DFT results

- yttrium orthoaluminate (YAlO3) (space group R-3c): SevenNet-l3i5+D3(BJ) (machine-learned potential) formation energy -3.40 eV/atom [measured: YAlO3 (perovskite, Pnma): formation enthalpy = -1813.4 kJ/mol (298 K)]
- Li3YBi2 (space group P-3m1): GGA-PBE unit-cell edge length a 4.657 Å, unit cell dimension c 7.290 Å, calculated density 6.400 g/cm³, mean NN distance 2.883 Å, closest atom–atom distance 2.790 Å
- Mn2ZnS3 (space group Immm): HSE03 (remark: not the ground state) largest local magnetic moment (spin contribution) 4.365 Bohr magnetons
- NbWSSe3 (space group P3m1), neutral Se vacancy (site 1 of 3), 24-atom cell: vdW-DF2 (remark: doubtful) electronic density of states near the Fermi level (within about 0.4 eV) 0.255 states/eV per atom
- In3P2As (space group P3m1), point defect Ru_In (next to 1 As and 3 P), 1 in 12: LDA (remark: doubtful) net spin magnetization integrated over the cell 0.031 Bohr magnetons, largest local magnetic moment (spin contribution) 0.013 Bohr magnetons
- In2S3 (space group R-3c), Ge substituting for In, 1 in 12: GGA-PBEsol unit-cell edge length a 6.548 Å, unit cell dimension c 17.59 Å, mean dopant-site bond length (CN = 6) 2.545 Å, volume change per atom -0.635 %
- MnNiP (space group P-62m), point defect As_P (next to 6 Mn and 3 Ni), 1 in 9: GGA-PBE electronic density of states near the Fermi level (within about 0.4 eV) 0.637 states/eV per atom, spin polarisation near the Fermi level -48.51 %, net spin magnetization integrated over the cell 20.38 Bohr magnetons, largest local magnetic moment (spin contribution) 2.372 Bohr magnetons
- FeCoNi(11-20) surface (space group P3m1), 10.0 Å film: EAM (force field) surface energy 1.74 J/m²
- iodargyrite (silver iodide), point defect Zn_Ag, 5.56% Zn: PBE0 theoretical largest energy gap near the Fermi level 1.860 eV, theoretical gap between the highest occupied and lowest unoccupied levels 0.556 eV, net spin magnetization integrated over the cell 1 Bohr magnetons, largest local magnetic moment (spin contribution) 0.201 Bohr magnetons [measured: undoped AgI (wurtzite, P63mc): band gap = 2.8 eV (300 K)]
- TiFe (space group Pm-3m), (110) surface, 12.4 Å film: GGA-PBE (remark: doubtful: it includes the strain energy of another functional's geometry) surface energy 2.57 J/m²
- rock-salt ScN (space group Fm-3m), (001) surface, 9.0 Å film: MACE-MPA-0 (machine-learned potential) surface energy 1.41 J/m²
- SnPtS4 (space group C2/m), two-dimensional structure, 1 layer: HSE06@PBE theoretical min. direct gap 2.567 eV
- Ga2TeSe, two-dimensional structure: BLYP VBM depth below vacuum 5.08 eV
- SnSi3 (space group Pmma): r²SCAN electronic density of states near the Fermi level (within about 0.2 eV) 0.122 states/eV per atom
- NbMo5 (space group Cmmm): GGA-PBEsol theoretical E_g 0.00 eV
- SnSi2(100) surface (space group C2/m), 18.5 Å film, hydrogen-capped: GGA-PBE electron affinity χ 3.94 eV